DFT results

orthorhombic PbZn2O3 [Immm], 5 GPa / AM05 / average electron effective mass 0.90 m_0
hexagonal SiO2 [P6_322], uniaxially strained by -1.6% along [11-20] / HSE06 / strong optical absorption onset E_onset at 10 μm⁻¹ 9.686 eV / reflectance (589 nm) 2.868 % / refractive index n (λ = 589 nm) 1.408 / k at 589 nm 0.000 / refractive index n (λ = 193 nm) 1.482 / k at 193 nm 0.000 [expt.: unstrained SiO2 (quartz, P3121): refractive index = 1.553 (at 589.3 nm, 293 K)]
hexagonal MnTe [P6_3/mmc], (0001) plane strained biaxially by +2% / PBEsol / net spin moment 0.00 μB per atom
Ba3Ag2Sb4 [C2/m] / r2SCAN / formation energy per atom -0.85 eV/atom
monoclinic Sn2MnSe3S3 [Cm], (001) plane strained biaxially by +0.5% / HSE06 / largest single-site spin moment (m_max) 3.724 μB
L12 TiPd3 [Pm-3m] / HSE06 / density of states within about 0.2 eV of the Fermi energy 0.304 states/eV per atom / average vF 3.142 10⁵ m/s / Hill shear modulus 90.89 GPa / isotropic Young's modulus in the Voigt–Reuss–Hill (VRH) scheme 236.6 GPa / elastic stiffness c11 283.7 GPa / elastic stiffness c12 156.0 GPa
trigonal NaCuCdS2 [P3m1], 3 GPa / HSE06 / average electron effective mass 0.21 m_0
FeCo2Al3 [I4/mmm], I4/mmm order with 56% unlike pairs / LDA / formation energy per atom -0.61 eV/atom
orthorhombic Ba4PI5 [Immm] / PBEsol / formation energy per atom -1.79 eV/atom
Co2B3 [P63/mmc] / PBEsol / formation energy per atom -0.20 eV/atom
rhombohedral InRhF6 [R-3] / HSE06 / calculated band gap 3.85 eV
hexagonal Nb3Ag2 [P6_3/mmc] / HISS / calculated band gap 0.00 eV
cubic HfRuRhIn [P-43m], (111) plane strained biaxially by +1.5% / r2SCAN / atomic volume 16.8 Å^3/atom
Li3In [I4/mmm] / PET-OMat-S (machine-learned potential) / elastic stiffness c44 23.86 GPa / Poisson's ratio from the Hill-averaged bulk and shear moduli 0.255 / polycrystalline P-wave velocity 3.751 km s⁻¹ / transverse elastic wave velocity in the polycrystal 2.150 km s⁻¹ / θD from the mean sound velocity 270.1 K
Ce2FeGe4 [Amm2], -2% uniaxial strain along [100] / PBEsol / atomic volume 19.3 Å^3/atom
trigonal Cd3Mg3S2Se4 [P3m1], uniaxially strained by -1% along [11-20] / PBEsol / average electron effective mass 0.15 m_0